Within PET-OMat-S (machine-learned potential), IrPtGe2 (P21/m) is found to have an average volume per atom of 16.4 Å^3/atom.